DFT results

crystal, space group, system, functional, remark, result
TiSi₂, Fddd, Ca-for-Si substitution, r²SCAN, not checked against measurements, dissolution energy of Ca with elemental bulk Ca and Si as reference states 3.03 eV
TiC, Fm-3m, Ge at an interstitial site, RPBE on r²SCAN geometries, not checked against measurements; it pushes an atom of C off its site, Ge defect formation energy (reference: elemental bulk Ge) 5.90 eV
TiSi, Pnma, "Ca on Ti's site, rich limits set by the pure elements or spontaneous vacancies, ignoring other compounds", r²SCAN, not checked against measurements, "solution energy of Ca under Ti-rich conditions, relative to bulk Ca 2.50 eV; solution energy of Ca under Si-rich conditions, relative to bulk Ca 0.89 eV"
Ni₃Si, Pm-3m, "Ga-for-Ni substitution, chemical-potential range limited by precipitation of the pure elements or by vacancies forming spontaneously, without other compounds as competing phases", r²SCAN, not checked against measurements, "solution energy of Ga under Ni-rich conditions, relative to bulk Ga 0.16 eV; solution energy of Ga under Si-rich conditions, relative to bulk Ga -0.42 eV"
an extra Cr atom in amorphous InGaZnO4, -, "charge +4, Fermi level at mid-gap, mean over cells' lowest sites", r²SCAN, not checked against measurements; a learned potential made the glass, solution energy with respect to elemental bulk Cr -3.74 eV; E_sol (ref. free Cr atom) -7.23 eV
Ga atom inserted into amorphous Ni₅₅W₄₅, -, "optimized from starting points in the largest free-volume pockets, avg. over sites", PBEsol on r²SCAN geometries, not checked against measurements; a learned potential made the glass, solution energy with respect to elemental bulk Ga -0.42 eV
single Rh impurity atom in densified SiO₂ glass, -, "charge state +2, E_F at midgap, averaged over the lowest-energy site of each cell", r²SCAN+rVV10 on r²SCAN geometries, not checked against measurements; the glass is a bond-switching model, solution energy with respect to elemental bulk Rh 5.35 eV; E_sol (ref. free Rh atom) -0.44 eV
WC, P-6m2, Fe at an interstitial site, optB86b-vdW on r²SCAN geometries, not checked against measurements, Fe defect formation energy (reference: elemental bulk Fe) 5.94 eV
"interstitial Y impurity in hydrogenated silicon carbonitride dielectric (amorphous SiCN:H, [H] = 21 at.%)", -, "charge state +3, E_F at midgap, averaged over the lowest-energy site of each cell", PBEsol on r²SCAN geometries, not checked against measurements; the glass is a bond-switching model; the guest binds to a flaw of the glass in some cells; the glass settled further in some cells, solution energy with respect to elemental bulk Y -0.39 eV; E_sol (ref. free Y atom) -5.00 eV
Mo₃Si, Pm-3n, "one Br atom captured by the Mo monovacancy, Br coordinated by 6 Mo and 3 Si, vacancy formation energy included, Br referenced to Br₂ gas and removed Mo to elemental Mo", r²SCAN+rVV10 on rescaled r²SCAN geometries, not checked against measurements, solution energy E_sol excluding zero-point energy 4.87 eV; energy of solution corrected for zero-point vibrations using r2SCAN frequencies 4.89 eV
TiTaN₂, I4₁/amd, "Sn-for-Ta substitution, chemically ordered alloy", r²SCAN, not checked against measurements, dissolution energy of Sn with elemental bulk Sn and Ta as reference states 4.74 eV
Ta₄N₃, I4/mmm, "Cd-for-Ta substitution, NaCl-type lattice with ordered vacancies, most favourable of the nonequivalent sites", r²SCAN, not checked against measurements; the ideal crystal is unstable in this method, dissolution energy of Cd with elemental bulk Cd and Ta as reference states 2.91 eV
an extra Ni atom in amorphous AlN, -, "charge +3, Fermi level at mid-gap, mean over cells' lowest sites", r²SCAN+rVV10 on r²SCAN geometries, not checked against measurements; a learned potential made the glass; charge or spin leaves the guest in some cells, solution energy with respect to elemental bulk Ni 4.19 eV; E_sol (ref. free Ni atom) -0.66 eV
amorphous GeSe2, -, "one H2 molecule, at one cell's lowest site, centred 3.4 Å from the nearest atom of the undisturbed glass, closest contact H to Se 3.24 Å", rev-vdW-DF2 on r²SCAN+rVV10 geometries, not checked against measurements; a learned potential made the glass, "solution energy E_sol (gas-phase reference, negative = bound) -0.13 eV"
NbC, Fm-3m, "Na on Nb's site, rich limits set by the pure elements or spontaneous vacancies, ignoring other compounds", optB86b-vdW on r²SCAN geometries, not checked against measurements, "solution energy of Na under Nb-rich conditions, relative to bulk Na 2.57 eV; solution energy of Na under C-rich conditions, relative to bulk Na 2.45 eV"
Ta2AlC, P63/mmc, "Cl trapped at a vacancy of Ta, Cl next to 3 Al and 1 Ta, including the vacancy's formation, Cl taken from HCl with release of H2, removed Ta referred to the pure element", r²SCAN, not checked against measurements, solution energy E_sol excluding zero-point energy 4.77 eV; solution energy E_sol including zero-point energy 4.76 eV